DFT results

We ran RPBE on r2SCAN geometries on Y at an Cu site in a-Cu50Ta50 (averaged over sites) (remark: not checked against measurements; a learned potential made the glass; only 1 site gave a value; sites were chosen for an easy hop of the host's atom) and found that its barrier to hop into a neighbouring Cu vacancy is 0.30 eV.